Relaxed structures from a DFT study of these cases:
- Pt on Si's site with added H near the interface of SiO2 on Si(001) (model 3)
- Pt on Si's site near the interface of SiO2 on Si(001) (model 3)

They can include metastable forms and reference structures, such as a clean host or a free molecule. Learned potentials proposed many of the starting structures, and made any amorphous part.

A periodic cell (H7O69PtSi132, net moment 1 μB), relaxed in r2SCAN:
209
Lattice="10.8886 0 0 0 10.8886 0 0.5359 0.1607 30.0152" pbc="T T T"
O 2.848 8.182 0.136
O 8.357 2.698 0.226
Si 4.427 4.1 0.626
Si 1.691 7.095 0.592
Si 3.96 9.305 0.623
Si 1.321 1.267 0.705
Si 9.172 9.087 0.735
Si 7.285 1.557 0.754
Si 9.47 3.767 0.816
Si 7.487 7.365 0.755
Si 2.852 5.405 1.835
Si 5.614 8.199 1.927
Si 2.866 0.022 1.964
Si 5.715 2.761 2.036
Si 8.361 5.508 1.953
Si 0.129 8.201 1.955
Si 8.338 10.838 2.078
Si 0.086 2.612 2.156
Si 4.263 6.75 3.247
Si 4.276 1.372 3.307
Si 1.53 4.078 3.303
Si 1.497 9.555 3.338
Si 7.026 4.146 3.382
Si 9.759 6.777 3.355
Si 6.884 9.554 3.388
Si 9.677 1.255 3.499
Si 2.898 8.14 4.623
Si 5.58 0.029 4.744
Si 2.908 2.73 4.661
Si 8.342 2.725 4.743
Si 0.208 5.424 4.716
Si 5.602 5.45 4.702
Si 8.327 8.156 4.663
Si 0.193 10.841 4.803
Si 1.565 6.8 6.05
Si 6.986 6.799 6.045
Si 4.231 9.502 6.042
Si 1.568 1.373 6.061
Si 6.965 1.376 6.09
Si 4.252 4.076 6.058
Si 9.736 4.064 6.079
Si 9.678 9.48 6.086
Si 0.216 2.716 7.436
Si 5.613 2.733 7.432
Si 2.903 5.438 7.43
Si 8.357 5.434 7.405
Si 0.178 8.134 7.417
Si 5.619 8.152 7.396
Si 2.901 10.882 7.41
Si 8.339 10.881 7.426
Si 9.732 1.35 8.77
Si 4.265 1.351 8.771
Si 1.556 4.079 8.817
Si 6.998 4.084 8.774
Si 4.275 6.795 8.784
Si 9.722 6.772 8.786
Si 1.529 9.526 8.756
Si 6.974 9.498 8.765
Si 8.377 2.72 10.111
Si 5.647 5.437 10.143
Si 8.35 8.136 10.12
Si 2.899 8.182 10.109
Si 0.185 10.868 10.138
Si 5.617 10.862 10.101
Si 2.944 2.717 10.156
Si 0.186 5.437 10.178
Si 7.023 1.305 11.405
Si 1.567 1.339 11.479
Si 4.355 4.046 11.528
Si 9.671 4.095 11.531
Si 1.576 6.828 11.499
Si 6.99 6.797 11.517
Si 4.241 9.543 11.483
Si 9.712 9.481 11.479
Si 5.811 2.655 12.833
Si 11.09 2.711 12.792
Si 3.002 5.493 12.826
Si 5.621 8.199 12.822
Si 8.336 10.835 12.801
Si 11.051 8.142 12.867
Si 2.896 10.88 12.887
Si 8.289 5.423 12.95
Si 4.376 1.324 14.145
Si 9.664 1.365 14.092
Si 1.564 4.135 14.073
Si 1.499 9.506 14.213
Si 6.946 9.536 14.219
Pt 6.823 4.217 14.326
Si 9.673 6.81 14.262
Si 4.346 6.866 14.267
H 4.468 4.138 14.722
Si 3.392 3.171 15.167
Si 8.307 2.743 15.426
Si 11.088 5.403 15.502
Si 11.055 10.955 15.533
Si 2.86 8.147 15.588
Si 8.322 8.235 15.615
Si 5.614 10.896 15.628
Si 6.147 5.963 15.654
O 1.192 1.151 16.281
Si 10.022 3.73 16.723
Si 7.255 1.202 16.871
Si 1.723 6.517 16.879
Si 4.026 9.684 16.892
Si 9.452 9.85 16.924
Si 3.292 3.853 17.37
O 2.812 5.416 17.429
Si 6.938 7.323 17.368
O 8.339 10.964 17.409
Si 0.775 2.216 17.456
H 3.094 10.653 17.535
H 9.539 4.228 18.023
O 2.132 2.915 18.067
O 4.755 3.849 18.081
O 6.703 2.051 18.159
O 0.997 7.201 18.171
O 9.945 9.018 18.253
Si 5.369 8.667 18.456
O 10.947 1.298 18.59
Si 6.135 3.412 18.823
O 7.293 4.561 18.837
Si 10.556 7.673 18.947
O 9.498 6.433 18.958
Si 7.905 6.06 19.14
O 5.966 9.911 19.359
O 4.751 7.587 19.546
Si 10.765 1.249 20.189
O 5.723 3.116 20.347
O 10.988 8.107 20.445
O 9.186 1.17 20.581
O 7.699 6.307 20.743
O 0.576 10.77 20.726
O 0.544 2.588 20.766
O 4.573 0.791 20.853
Si 5.58 10.423 20.851
O 3.161 2.956 21.053
Si 4.521 7.668 21.155
Si 4.632 2.356 21.262
O 1.511 4.954 21.442
Si 10.852 9.419 21.383
O 2.999 7.225 21.46
Si 1.687 3.333 21.62
O 4.842 9.194 21.615
O 9.265 9.665 21.648
O 6.939 10.898 21.565
Si 8.519 0.214 21.716
O 5.487 6.673 21.979
Si 6.982 6.101 22.184
Si 2.291 6.059 22.33
O 6.966 4.538 22.629
O 5.164 2.55 22.778
O 0.738 9.17 22.77
O 8.788 0.897 23.147
O 1.457 2.829 23.133
O 3.446 5.236 23.112
O 1.336 6.711 23.45
O 7.683 6.947 23.375
Si 6.187 3.496 23.606
H 1.943 3.236 23.858
Si 0.641 8.077 23.954
O 9.998 7.746 24.253
O 7.192 2.545 24.437
Si 8.075 1.192 24.557
Si 3.904 5.111 24.648
O 5.336 4.374 24.668
Si 8.569 7.204 24.706
O 7.151 10.796 24.954
O 2.743 4.181 25.305
O 4.016 6.565 25.328
O 1.335 8.648 25.277
O 8.736 5.8 25.514
O 9.276 1.432 25.609
O 7.936 8.344 25.676
O 5.419 8.814 25.732
H 2.852 10.592 25.844
Si 6.866 9.533 25.938
O 0.753 2.676 26.183
Si 4.518 7.647 26.427
Si 2.143 9.448 26.426
Si 2.039 3.552 26.618
Si 10.152 2.238 26.692
O 9.365 3.622 27.022
Si 8.98 5.2 26.999
O 3.223 8.39 27.055
O 3.133 2.607 27.336
O 5.311 4.137 27.414
O 6.935 10.145 27.441
O 5.376 6.818 27.533
O 1.106 9.992 27.544
O 1.648 4.787 27.574
O 5.395 1.433 27.727
O 10.198 6.041 27.693
O 7.607 5.386 27.822
O 10.365 1.208 27.931
Si 4.588 2.804 28.008
Si 6.024 5.439 28.094
Si 6.168 0.22 28.491
Si 0.598 5.532 28.547
Si 11.038 10.767 28.589
O 9.935 9.724 29.171
O 1.401 6.727 29.279
H 7.738 7.293 29.336
O 5.106 10.194 29.301
O 7.24 0.918 29.469
O 4.438 3.095 29.596
O 10.94 4.442 29.597
H 2.372 2.343 29.7
O 5.78 5.347 29.7
O 0.974 0.304 29.91

A periodic cell (H7O69PtSi132, charge +1), relaxed in r2SCAN:
209
Lattice="10.8886 0 0 0 10.8886 0 0.5359 0.1607 30.0152" pbc="T T T"
O 2.848 8.177 0.139
O 8.359 2.694 0.23
Si 4.426 4.096 0.628
Si 1.69 7.09 0.589
Si 3.959 9.301 0.621
Si 1.319 1.258 0.706
Si 9.169 9.08 0.731
Si 7.285 1.555 0.752
Si 9.474 3.761 0.815
Si 7.487 7.356 0.752
Si 2.852 5.402 1.834
Si 5.615 8.193 1.923
Si 2.866 0.016 1.964
Si 5.717 2.757 2.036
Si 8.362 5.501 1.953
Si 0.128 8.196 1.951
Si 8.338 10.832 2.074
Si 0.089 2.607 2.157
Si 4.264 6.745 3.243
Si 4.279 1.365 3.303
Si 1.535 4.072 3.3
Si 1.497 9.547 3.336
Si 7.028 4.137 3.383
Si 9.762 6.77 3.351
Si 6.886 9.547 3.383
Si 9.68 1.246 3.495
Si 2.9 8.133 4.619
Si 2.914 2.724 4.656
Si 8.346 2.715 4.74
Si 0.212 5.417 4.711
Si 5.604 5.446 4.698
Si 8.33 8.149 4.657
Si 5.584 10.911 4.739
Si 0.194 10.833 4.8
Si 1.568 6.792 6.045
Si 6.992 6.793 6.041
Si 4.234 9.496 6.035
Si 1.573 1.366 6.053
Si 6.971 1.361 6.089
Si 4.257 4.07 6.053
Si 9.742 4.056 6.071
Si 9.681 9.469 6.081
Si 0.219 2.706 7.426
Si 5.625 2.729 7.423
Si 2.904 5.428 7.426
Si 8.366 5.427 7.396
Si 0.182 8.125 7.411
Si 5.623 8.145 7.388
Si 2.906 10.877 7.401
Si 8.344 10.861 7.428
Si 1.533 9.519 8.743
Si 9.741 1.336 8.758
Si 4.272 1.353 8.754
Si 1.552 4.069 8.812
Si 7.018 4.074 8.766
Si 4.279 6.789 8.772
Si 9.729 6.761 8.783
Si 6.975 9.477 8.772
Si 2.945 2.707 10.142
Si 8.399 2.709 10.105
Si 5.659 5.427 10.123
Si 8.357 8.108 10.13
Si 2.902 8.176 10.094
Si 0.191 10.857 10.126
Si 5.62 10.867 10.087
Si 0.19 5.431 10.182
Si 7.037 1.302 11.391
Si 1.576 1.326 11.464
Si 4.349 4.057 11.498
Si 9.694 4.067 11.549
Si 1.582 6.826 11.495
Si 6.981 6.763 11.534
Si 9.716 9.471 11.468
Si 4.237 9.552 11.454
Si 5.788 2.647 12.79
Si 0.265 2.712 12.805
Si 3.043 5.523 12.813
Si 5.628 8.229 12.783
Si 8.354 10.839 12.787
Si 11.042 8.126 12.856
Si 2.884 10.863 12.876
Si 8.291 5.362 12.981
Si 4.371 1.311 14.117
Si 9.674 1.387 14.068
Si 1.658 4.148 14.082
Si 4.344 6.95 14.25
Si 1.48 9.498 14.208
Si 6.949 9.543 14.191
Pt 6.709 4.24 14.336
Si 9.689 6.773 14.261
H 4.778 4.07 14.874
Si 3.495 3.185 15.201
Si 8.314 2.783 15.367
Si 11.136 5.394 15.498
Si 11.024 10.941 15.509
Si 6.217 6.149 15.592
Si 2.848 8.172 15.601
Si 8.257 8.16 15.589
Si 5.613 10.892 15.601
O 1.16 1.12 16.28
Si 10.027 3.733 16.692
Si 7.235 1.228 16.82
Si 1.731 6.53 16.894
Si 4.018 9.719 16.888
Si 9.401 9.827 16.91
O 8.315 10.979 17.347
Si 0.758 2.202 17.449
Si 3.303 3.867 17.404
Si 6.893 7.32 17.449
O 2.814 5.426 17.45
H 3.097 10.711 17.51
O 2.124 2.909 18.029
H 9.521 4.249 17.975
O 6.699 2.076 18.105
O 4.757 3.872 18.125
O 0.984 7.227 18.16
O 9.897 9.008 18.235
Si 5.328 8.711 18.487
O 10.927 1.304 18.589
Si 6.143 3.406 18.843
O 7.304 4.554 18.854
O 9.495 6.428 18.942
Si 10.54 7.681 18.946
Si 7.917 6.042 19.182
O 5.937 9.947 19.378
O 4.707 7.622 19.552
Si 10.765 1.261 20.198
O 5.758 3.059 20.356
O 10.967 8.125 20.434
O 9.188 1.194 20.596
O 0.569 2.599 20.746
O 0.572 10.776 20.721
O 7.73 6.298 20.774
O 4.542 0.785 20.902
Si 5.569 10.436 20.889
O 3.182 2.995 21.018
Si 4.511 7.671 21.175
Si 4.63 2.357 21.28
Si 10.842 9.431 21.389
O 1.51 4.962 21.455
O 2.99 7.237 21.483
Si 1.707 3.342 21.613
O 4.861 9.186 21.645
O 9.255 9.683 21.645
O 6.936 10.926 21.57
Si 8.518 0.236 21.731
O 5.488 6.652 21.947
Si 6.98 6.094 22.206
Si 2.285 6.065 22.353
O 6.966 4.531 22.639
O 5.146 2.568 22.795
O 0.732 9.168 22.767
O 1.498 2.801 23.113
O 3.446 5.244 23.125
O 8.789 0.908 23.163
O 7.657 6.952 23.396
O 1.325 6.715 23.466
Si 6.182 3.5 23.626
H 1.969 3.204 23.853
Si 0.627 8.084 23.962
O 9.979 7.756 24.241
O 7.18 2.54 24.451
Si 8.066 1.189 24.574
O 5.339 4.391 24.681
Si 3.898 5.112 24.664
Si 8.56 7.208 24.719
O 7.142 10.789 24.953
O 2.743 4.163 25.305
O 3.997 6.565 25.345
O 1.316 8.662 25.283
O 8.741 5.803 25.519
O 9.261 1.426 25.631
O 7.931 8.344 25.693
O 5.411 8.81 25.737
H 2.846 10.598 25.84
Si 6.857 9.531 25.945
O 0.742 2.67 26.181
Si 4.506 7.65 26.438
Si 2.135 9.459 26.428
Si 2.028 3.547 26.619
Si 10.144 2.239 26.704
O 9.361 3.624 27.031
Si 8.973 5.201 27.006
O 3.211 8.399 27.059
O 3.116 2.605 27.35
O 5.29 4.142 27.421
O 6.927 10.149 27.444
O 5.361 6.823 27.547
O 1.104 10.006 27.549
O 1.633 4.79 27.561
O 5.386 1.436 27.729
O 10.183 6.044 27.712
O 7.592 5.386 27.817
O 10.362 1.217 27.95
Si 4.574 2.805 28.014
Si 6.011 5.441 28.097
Si 6.16 0.224 28.491
Si 0.592 5.531 28.546
Si 11.032 10.769 28.596
O 9.93 9.72 29.17
O 1.401 6.722 29.279
H 7.737 7.279 29.335
O 5.1 10.198 29.305
O 7.233 0.92 29.472
O 4.432 3.091 29.605
O 10.948 4.437 29.603
H 2.369 2.327 29.696
O 5.778 5.345 29.706
O 0.961 0.294 29.927

A periodic cell (H7O69PtSi132, charge -1), relaxed in r2SCAN:
209
Lattice="10.8886 0 0 0 10.8886 0 0.5359 0.1607 30.0152" pbc="T T T"
O 2.846 8.188 0.131
O 8.355 2.704 0.22
Si 4.428 4.104 0.628
Si 1.69 7.101 0.594
Si 3.959 9.311 0.623
Si 1.323 1.276 0.705
Si 9.174 9.095 0.736
Si 7.285 1.563 0.756
Si 9.468 3.772 0.814
Si 7.487 7.376 0.752
Si 2.852 5.41 1.835
Si 8.362 5.517 1.948
Si 5.614 8.207 1.927
Si 2.867 0.031 1.962
Si 5.717 2.768 2.038
Si 0.13 8.208 1.956
Si 8.338 10.846 2.079
Si 0.083 2.618 2.155
Si 4.263 6.757 3.248
Si 4.275 1.38 3.309
Si 1.528 4.084 3.303
Si 1.497 9.565 3.338
Si 7.028 4.158 3.378
Si 9.758 6.785 3.356
Si 6.883 9.563 3.39
Si 9.675 1.265 3.502
Si 2.898 8.151 4.623
Si 5.579 0.038 4.746
Si 2.907 2.739 4.663
Si 8.341 2.74 4.742
Si 0.207 5.433 4.718
Si 5.604 5.459 4.702
Si 8.327 8.165 4.665
Si 0.193 10.851 4.803
Si 1.565 6.811 6.049
Si 6.986 6.81 6.049
Si 4.229 9.511 6.046
Si 1.567 1.383 6.066
Si 6.962 1.394 6.086
Si 4.254 4.085 6.056
Si 9.735 4.075 6.083
Si 9.678 9.493 6.087
Si 0.216 2.728 7.44
Si 5.608 2.741 7.437
Si 8.354 5.444 7.411
Si 2.909 5.451 7.425
Si 0.178 8.145 7.418
Si 5.62 8.165 7.402
Si 2.9 10.891 7.417
Si 8.338 10.902 7.419
Si 4.262 1.357 8.782
Si 9.729 1.363 8.774
Si 1.565 4.092 8.812
Si 6.99 4.094 8.778
Si 4.276 6.804 8.789
Si 9.722 6.787 8.786
Si 1.528 9.534 8.764
Si 6.974 9.528 8.757
Si 8.368 2.731 10.114
Si 2.901 8.191 10.118
Si 8.345 8.167 10.104
Si 0.183 10.879 10.144
Si 5.618 10.873 10.116
Si 2.943 2.731 10.166
Si 0.195 5.446 10.165
Si 5.643 5.449 10.155
Si 7.013 1.325 11.424
Si 1.558 1.353 11.491
Si 4.364 4.04 11.545
Si 9.668 4.125 11.506
Si 1.579 6.831 11.503
Si 7.006 6.83 11.493
Si 4.245 9.543 11.502
Si 9.71 9.492 11.484
Si 11.044 2.715 12.785
Si 2.987 5.476 12.835
Si 5.617 8.177 12.839
Si 8.323 10.839 12.808
Si 5.835 2.691 12.876
Si 8.282 5.454 12.905
Si 11.055 8.151 12.871
Si 2.901 10.893 12.896
Si 4.393 1.33 14.148
Si 9.641 1.368 14.115
Si 1.522 4.12 14.066
Si 9.662 6.816 14.242
Si 1.509 9.508 14.213
Si 6.942 9.53 14.229
Pt 6.904 4.235 14.326
Si 4.367 6.804 14.285
H 4.336 4.154 14.655
Si 3.35 3.151 15.149
Si 8.262 2.717 15.479
Si 11.058 5.396 15.497
Si 11.056 10.956 15.538
Si 2.869 8.122 15.572
Si 8.346 8.247 15.614
Si 5.616 10.895 15.643
Si 6.109 5.823 15.722
O 1.198 1.152 16.285
Si 10.005 3.72 16.731
Si 7.27 1.173 16.915
Si 1.718 6.499 16.862
Si 4.031 9.654 16.885
Si 9.465 9.842 16.925
Si 6.951 7.309 17.327
Si 0.772 2.221 17.449
Si 3.287 3.837 17.353
O 2.811 5.401 17.414
H 3.096 10.61 17.546
O 8.339 10.923 17.462
H 9.561 4.218 18.048
O 2.128 2.912 18.073
O 4.736 3.815 18.095
O 6.698 2.019 18.207
O 1.007 7.169 18.175
O 9.973 9.004 18.252
Si 5.393 8.64 18.436
O 10.949 1.299 18.59
Si 6.127 3.399 18.823
O 7.282 4.553 18.842
Si 10.565 7.652 18.939
O 9.499 6.421 18.97
Si 7.896 6.06 19.116
O 5.97 9.893 19.354
O 4.773 7.568 19.544
Si 10.761 1.24 20.182
O 5.714 3.132 20.36
O 10.998 8.089 20.444
O 9.182 1.156 20.579
O 7.686 6.309 20.729
O 0.574 10.761 20.722
O 4.584 0.787 20.849
O 0.531 2.574 20.785
Si 5.581 10.41 20.836
O 3.152 2.932 21.076
Si 4.528 7.661 21.144
Si 4.634 2.35 21.261
O 1.512 4.943 21.441
Si 10.854 9.405 21.369
O 3.003 7.215 21.452
Si 1.678 3.321 21.626
O 4.833 9.189 21.609
O 9.267 9.649 21.646
O 6.938 10.876 21.568
Si 8.518 0.196 21.707
O 5.486 6.677 21.995
Si 6.984 6.101 22.169
Si 2.295 6.052 22.319
O 6.97 4.54 22.628
O 5.168 2.542 22.782
O 0.739 9.165 22.763
O 8.787 0.882 23.141
O 1.44 2.838 23.148
O 3.448 5.229 23.109
O 1.342 6.704 23.444
O 7.695 6.944 23.363
Si 6.192 3.495 23.597
H 1.943 3.245 23.862
Si 0.648 8.072 23.944
O 10.007 7.741 24.261
O 7.201 2.547 24.43
Si 8.08 1.192 24.547
Si 3.911 5.111 24.641
O 5.341 4.371 24.665
Si 8.571 7.203 24.695
O 7.152 10.802 24.959
O 2.751 4.186 25.309
O 4.025 6.567 25.32
O 1.346 8.646 25.266
O 8.733 5.802 25.511
O 9.284 1.436 25.597
O 7.937 8.345 25.665
O 5.421 8.819 25.733
H 2.858 10.59 25.844
Si 6.87 9.535 25.936
O 0.758 2.682 26.184
Si 4.522 7.646 26.422
Si 2.146 9.445 26.42
Si 2.045 3.557 26.619
Si 10.156 2.24 26.684
O 9.366 3.623 27.014
Si 8.983 5.201 26.995
O 3.224 8.386 27.051
O 3.138 2.609 27.335
O 5.318 4.137 27.411
O 6.94 10.144 27.441
O 5.381 6.817 27.528
O 1.104 9.99 27.533
O 1.654 4.791 27.575
O 5.398 1.432 27.722
O 10.203 6.042 27.685
O 7.612 5.387 27.821
O 10.366 1.208 27.921
Si 4.593 2.805 28.008
Si 6.028 5.44 28.094
Si 6.171 0.22 28.491
Si 0.6 5.535 28.547
Si 11.042 10.77 28.583
O 9.94 9.731 29.169
O 1.399 6.731 29.278
H 7.737 7.308 29.332
O 5.106 10.195 29.296
O 7.241 0.923 29.467
O 4.445 3.098 29.594
O 10.937 4.442 29.589
H 2.371 2.358 29.703
O 5.781 5.35 29.697
O 0.987 0.313 29.893

A periodic cell (H7O69PtSi132, charge -3), relaxed in r2SCAN:
209
Lattice="10.8886 0 0 0 10.8886 0 0.5359 0.1607 30.0152" pbc="T T T"
O 2.801 8.189 0.136
O 8.313 2.697 0.234
Si 1.65 7.104 0.633
Si 3.92 9.307 0.645
Si 4.392 4.106 0.67
Si 1.292 1.297 0.75
Si 7.243 1.566 0.801
Si 7.452 7.382 0.798
Si 9.133 9.098 0.774
Si 9.422 3.762 0.853
Si 2.806 5.409 1.86
Si 2.828 0.026 1.981
Si 8.33 5.515 1.972
Si 0.08 8.209 1.984
Si 5.565 8.213 1.952
Si 5.676 2.773 2.076
Si 8.29 10.84 2.109
Si 10.916 2.608 2.192
Si 4.221 1.384 3.34
Si 1.48 4.077 3.333
Si 4.209 6.764 3.274
Si 6.988 4.17 3.413
Si 9.71 6.787 3.391
Si 1.451 9.562 3.362
Si 6.831 9.562 3.423
Si 9.614 1.26 3.539
Si 2.844 8.148 4.639
Si 2.848 2.733 4.691
Si 0.154 5.422 4.74
Si 5.546 5.467 4.719
Si 8.271 8.16 4.682
Si 5.522 0.037 4.768
Si 8.282 2.737 4.759
Si 0.136 10.84 4.82
Si 1.497 1.37 6.095
Si 6.906 1.392 6.108
Si 4.196 4.095 6.073
Si 9.674 4.064 6.105
Si 1.512 6.806 6.069
Si 6.921 6.818 6.081
Si 4.165 9.513 6.067
Si 9.619 9.485 6.109
Si 8.287 5.431 7.425
Si 2.853 5.45 7.448
Si 11.005 8.134 7.436
Si 5.551 8.181 7.435
Si 2.833 10.88 7.443
Si 8.278 10.898 7.441
Si 0.136 2.71 7.468
Si 5.552 2.75 7.452
Si 4.191 1.375 8.787
Si 9.643 1.355 8.83
Si 1.499 4.074 8.817
Si 6.935 4.088 8.82
Si 4.214 6.809 8.825
Si 9.652 6.771 8.797
Si 1.462 9.515 8.8
Si 6.9 9.553 8.8
Si 8.261 8.14 10.109
Si 2.877 2.735 10.18
Si 8.28 2.716 10.199
Si 5.579 5.446 10.185
Si 10.992 5.396 10.168
Si 2.827 8.172 10.177
Si 5.545 10.935 10.15
Si 11.007 10.866 10.182
Si 1.508 1.355 11.515
Si 1.484 6.744 11.515
Si 6.96 6.799 11.539
Si 9.612 9.463 11.483
Si 4.173 9.597 11.509
Si 6.852 1.403 11.559
Si 4.28 4.047 11.572
Si 9.61 4.102 11.584
Si 10.941 8.053 12.832
Si 5.556 8.224 12.797
Si 8.213 10.826 12.789
Si 11.035 2.703 12.858
Si 2.913 5.437 12.889
Si 8.191 5.399 12.989
Si 2.849 10.934 12.953
Si 5.705 2.864 13.054
Si 9.63 1.241 14.068
Si 1.415 9.421 14.092
Si 1.567 4.033 14.229
Si 4.218 6.947 14.209
Si 6.882 9.512 14.243
Si 4.273 1.439 14.318
Si 9.623 6.731 14.297
Pt 7.008 4.161 14.578
Si 10.889 10.702 15.38
Si 8.425 2.566 15.526
Si 2.757 8.191 15.527
Si 11.071 5.341 15.591
Si 5.723 5.851 15.59
Si 8.253 8.159 15.625
Si 3.114 2.962 15.719
Si 5.6 10.919 15.66
H 7.816 4.826 15.809
O 1.089 0.794 16.125
Si 10.156 3.536 16.779
Si 4.235 4.666 16.81
Si 7.328 1.102 16.932
Si 1.768 6.522 16.88
Si 3.992 9.653 16.859
Si 9.392 9.71 16.897
Si 0.91 1.967 17.225
O 2.443 2.516 17.219
Si 6.843 7.17 17.242
O 2.981 5.567 17.435
O 8.329 10.806 17.523
H 3.118 10.59 17.62
O 5.026 4.015 18.1
O 6.779 1.968 18.231
H 9.755 3.922 18.152
O 1.076 7.144 18.233
O 10.022 8.963 18.231
Si 5.366 8.578 18.369
O 0.414 1.197 18.583
Si 6.316 3.396 18.823
O 7.558 4.448 18.91
O 9.533 6.415 18.948
Si 10.611 7.633 18.939
Si 7.942 6.03 19.078
O 5.951 9.857 19.264
O 4.744 7.564 19.545
Si 10.934 1.209 20.135
O 5.833 3.126 20.348
O 9.335 1.148 20.484
O 11.017 8.078 20.458
O 7.686 6.337 20.695
Si 5.628 10.419 20.736
O 4.633 0.8 20.798
O 0.644 2.568 20.756
O 0.685 10.739 20.774
O 3.245 2.981 21.01
Si 4.555 7.691 21.14
Si 4.714 2.364 21.204
O 1.573 4.958 21.437
Si 10.903 9.395 21.38
O 7.017 10.915 21.392
O 3.032 7.271 21.515
Si 8.588 0.236 21.603
Si 1.778 3.337 21.59
O 4.911 9.219 21.58
O 9.321 9.68 21.633
O 5.506 6.703 21.999
Si 7.006 6.127 22.142
Si 2.33 6.07 22.333
O 6.986 4.57 22.627
O 5.203 2.55 22.748
O 0.746 9.137 22.795
O 8.768 0.938 23.049
O 1.566 2.827 23.111
O 3.477 5.242 23.128
O 7.728 6.962 23.345
O 1.349 6.679 23.462
Si 6.208 3.508 23.578
H 2.029 3.26 23.834
Si 0.66 8.046 23.972
O 10.025 7.712 24.31
O 7.217 2.558 24.414
Si 8.1 1.202 24.486
O 5.351 4.356 24.667
Si 3.933 5.117 24.662
Si 8.567 7.203 24.705
O 7.187 10.804 24.923
O 2.759 4.212 25.335
O 4.061 6.574 25.334
O 1.369 8.62 25.289
O 9.323 1.438 25.516
O 8.686 5.802 25.527
O 7.936 8.361 25.661
O 5.428 8.836 25.742
Si 6.878 9.562 25.932
H 2.839 10.586 25.881
O 0.758 2.696 26.168
Si 4.545 7.656 26.442
Si 2.142 9.43 26.455
Si 10.155 2.23 26.649
Si 2.036 3.57 26.634
O 9.345 3.602 26.979
Si 8.96 5.181 27.003
O 3.24 8.383 27.069
O 3.119 2.612 27.347
O 5.287 4.146 27.427
O 6.93 10.188 27.428
O 5.406 6.825 27.54
O 1.627 4.785 27.601
O 1.082 9.956 27.555
O 5.368 1.435 27.743
O 10.185 6.019 27.681
O 7.598 5.348 27.846
O 10.346 1.179 27.867
Si 4.57 2.811 28.035
Si 6.016 5.434 28.128
Si 6.144 0.222 28.516
Si 0.567 5.522 28.582
Si 11.022 10.768 28.596
O 9.92 9.748 29.201
O 1.363 6.721 29.305
O 5.085 10.171 29.298
H 7.688 7.301 29.38
O 7.198 0.928 29.499
O 4.422 3.106 29.613
O 10.883 4.429 29.607
O 5.751 5.347 29.722
H 2.352 2.416 29.788
O 0.984 0.363 29.866
